crystal, functional, minimum adatom–Ag distance in the ground-state adsorption geometry [Å], "vertical distance above the outermost atom of the clean surface, at the minimum-energy site [Å]", net atomic charge from Bader analysis at the most stable site [e], adatom spin moment magnitude (Hirshfeld) at the preferred adsorption site [μB], E_hcp − E_fcc [eV]
a single Mn adatom on Ag(111), r2SCAN+rVV10, 2.67, 2.03, 0.56, 5.03, 0.005